Simulation summary

Task: estimate the AM05 result for Sn substituting for Pt in PtCu3 (Pm-3m) (1 in 8) (remark: doubtful: it includes the strain energy of another functional's geometry).
Answer: ΔE_sub 0.2 eV

Task: estimate the GGA-PBEsol result for Lu_Sc (site 1 of 2) in cubic Sc2O3 (Ia-3) (sublattice concentration 1/16).
Answer: ΔE_sub 0.3 eV

Task: estimate the r²SCAN result for Co_Al in hcp Al (P6_3/mmc) (sublattice concentration 1/36).
Answer: ΔE_sub -0.3 eV

Q: What does r2SCAN+rVV10 give for Sr_Mn in CsMnCl3 (Pm-3m) (sublattice concentration 1/8)?
A: The ΔE_sub is -3.0 eV.